Calculations on Mg3PtPd2Ga3(10-10) surface (P-62m) (6.0 Å film) with PBEsol (remark: doubtful: the k-mesh, or the interpolation on it, may be too coarse) yield a work function φ of 3.97 eV.

With AM05, we obtain for zirconium-site vanadium in AlB2-type zirconium boride (1 in 8) (remark: doubtful: it includes the strain energy of another functional's geometry) a ΔE_sub of 1.71 eV.

Calculations on Mg2HgSe3 (Cc) with HSE06 yield a calculated E_g^dir of 2.149 eV.

With r2SCAN, we obtain for Mo4N3 (Imm2) a N(E) within ~0.4 eV of E_F of 0.427 states/eV per atom.

With PBEsol, we obtain for Ni substituting for V in Mg2VO4 (Fd-3m) (1 in 4) a N(E) within ~0.4 eV of E_F of 0.399 states/eV per atom, a spin polarization near the Fermi level of 18.29 %, a total magnetic moment per cell of 3.687 Bohr magnetons and a largest local magnetic moment (spin contribution) of 1.661 Bohr magnetons.

With LDA, we obtain for Ga(As) (q = 0) (site 1 of 2) in Ga7P2As2Sb3 (Cm) (42-atom cell, from the pure elements) (remark: doubtful: it includes the strain energy of another functional's geometry) an E_form of 1.56 eV.

Calculations on Se substituting for S (site 2 of 8) in ZrTi2SnS8 (P3m1) (1 in 24) with r²SCAN+rVV10 yield a ΔE_sub of 0.54 eV.

Calculations on a (10-10) slab of TiPdIn (about 8 Å thick) with HSE06 yield a work function φ of 4.83 eV.

With PBEsol, we obtain for Se(Br) (2-fold site) in RbLaTl2Br6 (R3) (16.7% Se) a calculated largest eigenvalue gap in the neighborhood of the Fermi level of 2.209 eV and a calculated energy separation between the highest filled and lowest empty states of 0.000 eV.

With HSE06, we obtain for FePdNi4(100) surface (C2/m) (3.8 Å film) a work function φ of 4.07 eV.

Calculations on a (001) slab of Ir6NiGa5 (about 13 Å thick ({110} on the underlying cubic axes)) with TM (remark: doubtful) yield a work function φ of 5.06 eV.

Calculations on Y2Sb (Pnma) with PBEsol yield a calculated VBM–CBM gap of 0.00 eV.